First-principles data

DFT (r2SCAN) run on rhombohedral ScSnS3 [#148] finished: largest principal effective mass of holes = 2.26 m0, separation ΔE between the top valence band and the next lower band at the hole band edge = 1.06 eV, minimum VB1–VB2 splitting over states near the VBM = 0.68 eV, splitting between the spin-up and spin-down valence band maxima = 0.00 eV
hybrid DFT (HSE06) run on CaPb2BiAuS5 [Cm] finished: calculated minimum direct energy gap = 1.80 eV